BEEF-vdW on rev-vdW-DF2 geometries gives an ordered monolayer of the phosphonic acid C7H9O3P (R-PO(OH)2 → RPO3H* + H*, R = benzyl, H* on a surface anion) on bare (-111) surface of the monoclinic polymorph of HfO2 (4.58 molecules per nm², 2 per cell) (remark: not checked against measurements; a proton has passed between the heads, so the equation gives their average form) a SAM formation energy per molecule vs the unfunctionalized surface and gas-phase precursor (negative if exothermic) of -2.21 eV. r²SCAN with semicore states predicts that an O atom (bonded to 1 In and 2 Ga at 1.84 to 2.16 Å) in InGaZnO4 (amorphous, quench rate = 3 K/ps) (defect-free, quenched sample 6) (remark: such values missed their lab check; a learned potential made the glass) has a ¹⁷O quadrupolar coupling constant C_Q of 5.88 MHz. RPBE//r²SCAN+rVV10 predicts that the etch step (*O)3Si(OH) + H2O(g) + H2O(g) → (*O)2Si(OH)2 + *OH + H2O(g) (H2O breaking the Si-O back bond, with a second H2O as the proton's relay) on α-cristobalite SiO2(101) with 4.9 NH2 per nm² (1.63 nm² cell) (remark: r2SCAN+rVV10 missed its lab check on barriers; a lower path may exist; the surface is metastable, as it has a lower form) has a reaction barrier measured from the adsorbed initial state of 2.12 eV, a transition-state energy minus the sum of the isolated reactant energies of 1.66 eV and a reverse barrier from the adsorbed products of 0.46 eV. transition-state theory on HSE06-D3(BJ)//r²SCAN+rVV10 predicts that the reaction H* + H* → H2(g) (recombinative desorption) at neighbouring atoms of two dimers in one row (Ge-H and Ge-H) on Ge(001)-(2×1)-H surface with the in-plane lattice strained −1.5% from its unstrained value (2.48 nm² cell) (remark: r2SCAN+rVV10 missed its lab check on barriers) has a log10 of the rate constant in s⁻¹ at 300 °C of -0.5, a log10 of the rate constant in s⁻¹ at 400 °C of 1.7 and a log10 of the rate constant in s⁻¹ at 500 °C of 3.4. B2GP-PLYP-D3(BJ)//ωB97X-D3(BJ) predicts that the gas-phase dissociative electron attachment e⁻ + CoCp(py) → CoCp⁻ + pyridine (py: pyridine) (remark: not checked against measurements; a structure keeps a stray imaginary mode) has a 0 K thermochemical threshold energy of 0.81 eV. HISS predicts that an As vacancy near the interface of Al2O3 on As-terminated In0.5Ga0.5As(001) (3.8 Å into the In0.5Ga0.5As from interface 1, the upper As-terminated (001) face of In0.5Ga0.5As against Al2O3, at a site bonded to 2 Ga + 2 In) (remark: one site in one model; includes a wider rearrangement of the stack; not converged with the cell's size; the same calculation in HSE06 missed its lab check) has a defect effective U parameter centered on charge state 0 of -0.25 eV and a defect effective U parameter centered on charge state -1 of 0.43 eV. r²SCAN+rVV10 gives a Hf atom (bonded to 4 N, and to O of the surface) of intact adsorbed Hf(NEtMe)4 on bare bixbyite In2O3(111) (coverage 0.56 per nm²) a shortest Hf-N bond distance of 2.01 Å, a max. Hf-N bond distance of 2.21 Å, a Hf–O(surf) bond length of 2.19 Å and a height above the topmost non-hydrogen atom of the adsorbate-free surface of 1.8 Å. r²SCAN+rVV10//rev-vdW-DF2 gives the reaction Ti(CH3)Cl3(g) + 7 SiH3Cl(g) → TiSi2(s) + 5 SiCl2(g) + 10 H2(g) + CH4(g) (remark: this method missed its lab check, putting depositions too far uphill) a reaction energy without zero-point or thermal corrections of 7.08 eV, a Gibbs reaction energy at 200 °C, all gases at 1 bar each of 2.13 eV, a Gibbs reaction energy at 300 °C, all gases at 1 bar each of 1.20 eV and a Gibbs reaction energy at 400 °C, all gases at 1 bar each of 0.26 eV. r²SCAN with HSE06 band edges predicts that Cr at an interstitial site in alpha-CaF2 (remark: a lower state may be missing; less sure for a partly filled d or f shell; an unsure finite-size correction; the carriers may be the host's own; a charge may not be stable; the host's gap may be too narrow) has a (+4/+3) transition level above the valence band of 0.39 eV and a (+4/+3) transition level below the conduction band of 9.06 eV. DFT-r2SCAN gives Si diffusion along the Σ5 (310)[001] symmetric tilt grain boundary in fcc Rh (remark: this method missed its lab check; may depend on the cell's width) an E_m of the Si interstitial/interstitialcy along [001] of 1.54 eV and an E_m of the Si interstitial/interstitialcy along [1-30] of 1.86 eV. rev-vdW-DF2 predicts that CHCH2NH2 on the Co/Si-terminated (110) surface of CoSi2 has a net Bader charge of the adsorbate of -1.10 e, a change in work function due to adsorption of one adsorbate per 1.21 nm² of -0.85 eV and a highest adsorbate normal-mode frequency (harmonic approximation) of 3391 cm-1. HISS predicts that a Sb-on-Y substitution in cubic Y2O3 [#206] (on the Y site with 6 O neighbours at a mean 2.28 Å, net spin 1 μB at charge +1 and 0 μB at charge 0) (remark: one charge is never the lowest (negative U); the host also self-traps holes; such barriers missed their lab check, and real ones can be far lower) has a classical hole trapping barrier from configuration-coordinate potential energy curves, defect charge 0 before capture of 0.63 eV and a Marcus barrier for valence-band hole capture by the 0 charge state of 0.43 eV. binary-encounter-Bethe (BEB) theory on Hartree-Fock orbitals with an ωB97M-V threshold gives gaseous WCl5(OtBu) (name: (tert-butoxo)pentachlorotungsten) (remark: not checked against measurements) an electron-impact total ionization cross section (TICS) at 12 eV of 0.603 Å², an electron-impact total ionization cross section (TICS) at 15 eV of 3.05 Å², an electron-impact total ionization cross section (TICS) at 20 eV of 9.84 Å², an electron-impact total ionization cross section (TICS) at 30 eV of 19.8 Å², an electron-impact total ionization cross section (TICS) at 50 eV of 28.3 Å² and an electron-impact total ionization cross section (TICS) at 70 eV of 30.1 Å². harmonic transition-state theory on rev-vdW-DF2 predicts that MoF6* → MoF5* + F* on Si-terminated Mo3Si(110) with 14.8 F nm⁻² preadsorbed (1.35 nm² cell) (remark: this method missed its lab check on clean surfaces' barriers; the surface itself rearranges; the layer has a lower arrangement that the search missed; the saddle has no imaginary mode on a rigid slab; the layer rearranges into a higher form than its reference, and a lower one may exist; may include a further rebuilding of the surface) has a log10 k_fwd (s⁻¹) at 200 °C of 6.5, a log10 k_fwd (s⁻¹) at 300 °C of 7.5 and a log10 k_fwd (s⁻¹) at 400 °C of 8.3. rev-vdW-DF2 predicts that gaseous MoSF4 (from the crystal with space group Pca21, 24 formula units per primitive cell) has a magnitude of the molecular dipole of 1.55 D. DFT-HSE06 predicts that Co on Al's site in rhombohedral LaAlO3 [R-3c] (net spin 2 μB at charge 0 and 3 μB at charge -1, in a metastable form at charge 0) (remark: a lower electronic state was found; such energies were too low in their lab check) has a vertical emission energy for radiative capture of an electron by the defect in charge state 0 of 2.16 eV, a vertical photoionisation energy for electron release from charge state -1 of 4.58 eV, a vertical emission energy for radiative hole capture at charge state -1 of 0.88 eV and an optical ionization energy (vertical) for hole detrapping from charge 0 of 3.31 eV. RPBE ΔSCF on r²SCAN+rVV10 geometries gives an O atom (bonded to C and Si) of intact adsorbed (3-aminopropyl)triethoxysilane on Ru(0001) with one hcp-bound O atom per four top-layer Ru atoms (2×2 periodicity) (coverage 0.57 per nm²) (remark: not checked against measurements; the hole is probably overscreened in this small cell) a core-level O 1s binding-energy shift (relative to O bonded to C and Si in gaseous APTES, after adding the adsorbate-free surface's work function) of 0.55 eV. r²SCAN+rVV10 predicts that hexagonal La2O3(0001), originally bare, after O-to-Cl substitution of 7.5 O per nm² at 2 Cl per replaced O (1.20 nm² cell) (remark: a rebuilt layer, which a real surface needn't reach) has a number of severed backbonds in the slab cell of 9. rev-vdW-DF2 gives Fe on N's site in free-standing monolayer h-BN (remark: the conduction band edge is a weakly bound state; such values missed their lab check) a donor ionization energy (+1/0) of 3.76 eV and a (0/-1) acceptor level below the conduction band of 0.50 eV. r²SCAN+rVV10 gives a surface O atom (bonded to H and 2 Al, and to Al of the adsorbate; donating 2 H bonds to O; level with the adsorbate-free surface's top heavy atom; one of 3 alike) beside intact adsorbed Al2Cl6 on hydroxylated (0001) surface of α-Al2O3 with a bridging OH density of 15.3 nm⁻² (coverage 0.73 per nm²) (remark: partly dissociated, with a bond stretched by over 18%) an oxygen–hydrogen bond length of 0.99 Å, a shortest O-Al bond distance of 1.89 Å, a max. O-Al bond distance of 2.04 Å, a distance from surface O to the bonded Al atom of the adsorbate of 1.91 Å and a d_min(H···O) as H-bond donor of 2.02 Å. DD-PBE0 on HSE06 geometries gives Y on Al's site next to interstitial H in wurtzite AlN [P63mc] (charge 0, spin 1/2, about Cs symmetry, nucleus: Al with 4 N at 1.87 to 1.89 Å, 4.08 Å from the atom with the most spin) (remark: this charge is never the stable one) a quadrupole coupling constant C_Q(²⁷Al) of -1.81 MHz and an integrated spin magnetization in the atom's Voronoi volume of 0.006 electrons. DFT-r2SCAN gives a free-standing 0.52 nm thick (0001) film of Pd2Al3 [P-3m1] (5 atomic layers, both faces Al-terminated and cut 1.02 Å above the next Pd layer) (remark: not checked against measurements) an energy per atom relative to the bulk crystal at 0 K of 0.590 eV per atom and a surface excess energy based on nominal area at 0 K of 1.53 J m⁻². RPBE//rev-vdW-DF2 predicts that Ir(acac)(CO)2* = Ir(acac)(CO)* + CO* on Zn-covered Ir(111), 15.5 Zn per nm² (1.61 nm² cell, acac: acetylacetonate) has an energy of the activated complex relative to the reactant in the gas phase of 1.92 eV. r²SCAN on HSE06 geometries predicts that Al on Si's site next to Ti on Hf's site in HfSiO4 [I41/amd] (charge 0, spin 1/2, about Cs symmetry, nucleus: Al with 4 O at 1.70 to 1.83 Å, part of the defect, 1.83 Å from the atom with the most spin) (remark: the isotropic part lacks core polarization) has an isotropic component of the aluminum-27 hyperfine interaction of -22.3 MHz and an axial part b of the aluminum-27 hyperfine interaction (A∥ = A_iso + 2b) of 1.21 MHz.